First-principles data

formula & functional & remark & energy at the step's foot relative to the terrace [eV] \\
\hline
isolated Sb adatom at the A step of stepped Pd(111) (square microfacet) & RPBE & the slab's magnetism may be an artefact & -0.821 \\
single Rh adatom at a triangular-microfacet step edge (B step) on the (111) face of Ir & PBEsol & - & -1.099 \\